{"compound": "CdO (110) surface", "space_group": "I4/m, tetragonal", "system": "film thickness 12.8 Å", "method": "HISS", "IP [eV]": 6.68}
{"compound": "SrO", "space_group": "P63/mmc", "system": "(10-11) surface, 9.0 Å film", "method": "rMS-RPBEl", "IP [eV]": 4.18}
{"compound": "Zn6Se5Te (10-10) surface", "space_group": "P31m, trigonal", "system": "film thickness 6.0 Å", "method": "GGA-PBEsol", "IP [eV]": 5.76}
{"compound": "Sc2Zn2O5 (10-10) surface", "space_group": "P-3m1, trigonal", "system": "film thickness 8.3 Å", "method": "optPBE-vdW", "IP [eV]": 6.07}
{"compound": "ordered TlOCl0.5Br0.5", "space_group": "Pmm2, orthorhombic", "system": "2D sheet, 3 monolayers", "method": "r²SCAN+D3(BJ)", "remark": "doubtful", "IP [eV]": 7.83}
{"compound": "ordered MgSe0.5Te0.5 (110) surface", "space_group": "P4/mmm, tetragonal", "system": "film thickness 8.6 Å", "method": "r²SCAN", "IP [eV]": 5.48}
{"compound": "ordered Hf0.5Zr0.5SSe", "space_group": "Pm, monoclinic", "system": "2D sheet, 2 monolayers", "method": "r²SCAN+D3(BJ)", "remark": "doubtful", "IP [eV]": 6.08}
{"compound": "Pb2CdS3", "space_group": "Cmcm", "system": "(001) surface, 5.8 Å film", "method": "MS1", "IP [eV]": 4.67}
{"compound": "FeRhS4 (010) surface", "space_group": "P2_1/c, monoclinic", "system": "film thickness 11.0 Å", "method": "HSE06", "remark": "doubtful", "IP [eV]": 5.34}
{"compound": "Ti2GeO6", "space_group": "C2/c", "system": "(110) surface, 7.7 Å film", "method": "HSE06", "IP [eV]": 9.14}
{"compound": "CsGeTaS5 (010) surface", "space_group": "P-1, triclinic", "system": "film thickness 13.2 Å", "method": "HSE12", "IP [eV]": 5.92}
{"compound": "ordered In0.25Ga0.75As0.25Sb0.75 (11-20) surface", "space_group": "R3m, rhombohedral", "system": "film thickness 10.8 Å", "method": "HSE06", "IP [eV]": 4.96}
{"compound": "AlBN2", "space_group": "P-4m2", "system": "(100) surface, 9.8 Å film", "method": "TASK", "IP [eV]": 5.46}
{"compound": "ordered ZnSn0.5Ge0.5As2 (100) surface", "space_group": "I-4, tetragonal", "system": "film thickness 5.7 Å", "method": "GGA-PBEsol", "IP [eV]": 4.97}
{"compound": "ordered BeHg0.5Zn0.5Se2 (010) surface", "space_group": "Cm, monoclinic", "system": "film thickness 9.7 Å", "method": "HSE06", "IP [eV]": 6.13}
{"compound": "Ca3TaN3 (001) surface", "space_group": "Cmcm, orthorhombic", "system": "film thickness 5.1 Å", "method": "r²SCAN", "IP [eV]": 3.27}
{"compound": "half-Heusler NbCoGe (110) surface", "system": "film thickness 14.0 Å", "method": "GGA-PBEsol", "IP [eV]": 4.31}
{"compound": "AgCd2AlO4 (100) surface", "space_group": "I-42m, tetragonal", "system": "film thickness 12.6 Å", "method": "HSE06", "IP [eV]": 7.44}
{"compound": "ordered In0.5Al0.5P0.5Sb0.5 (11-20) surface", "space_group": "P3m1, trigonal", "system": "film thickness 4.2 Å", "method": "LAK", "IP [eV]": 5.58}
{"compound": "SrAuAs (11-20) surface", "space_group": "P-6m2, hexagonal", "system": "film thickness 8.9 Å", "method": "N12-SX", "remark": "doubtful: this k-mesh is coarse for a metal", "IP [eV]": 3.65}
{"compound": "CsHO", "space_group": "Pnma", "system": "(110) surface, 9.2 Å film", "method": "r²SCAN", "IP [eV]": 3.98}
{"compound": "Ag2CdSiS3Te", "space_group": "Cm", "system": "(010) surface, 11.8 Å film", "method": "HSE06", "IP [eV]": 6.30}
{"compound": "AcZnAsO (101) surface", "space_group": "P4/nmm, tetragonal", "system": "film thickness 7.6 Å", "method": "BEEF-vdW", "IP [eV]": 2.90}
{"compound": "Rb2CaZn2Se4 (010) surface", "space_group": "C2/m, monoclinic", "system": "film thickness 8.2 Å", "method": "HSE06", "IP [eV]": 4.69}